compound, case, method, remark, result
gaseous CuCl(PMe3), name: chloro(trimethylphosphine)copper, ωB97X-D3(BJ), -, zero-point energy E_ZP 3.178 eV
solid Zr(C5H5)2Cl2, "molecular crystal, space group P-1, 4 formula units per primitive cell", rev-vdW-DF2, this method missed its lab check on differences between like compounds; this functional's sublimation energies depend on the pseudopotentials, static-lattice sublimation energy 114.4 kJ mol⁻¹; molar enthalpy of sublimation at T = 298 K 109.2 kJ mol⁻¹; E(unrelaxed isolated molecule) − E(crystal per molecule) 117.9 kJ mol⁻¹; energy change upon gas-phase geometry optimization of a molecule extracted from the crystal -3.5 kJ mol⁻¹
interstitial carbon at the commensurate interface between Al₃Sc(111) and the titanium-terminated TiN(111) surface, "interfacial solute density of one atom per 0.87 nm², 1:4 surface cells in coincidence at 0°, TiN side strained by -3.4% and -3.4%", DFT-PBEsol, "the same calculation in r2SCAN missed its lab check; an idealized interface, with no sites tried inside the TiN; the conductor would break within itself first", "effect of solute on work of separation, per solute atom, Rice-Wang (positive = cohesion-enhancing, negative = embrittling), Al₃Sc-side fracture surface carrying the solute 0.09 eV"
"MoSi₂(110) surface step CHCCH(a) → CHCC(a) + H(a) (tetragonal phase, Mo/Si-terminated)", -, rev-vdW-DF2, not checked against measurements, reaction energy with each species adsorbed separately 0.95 eV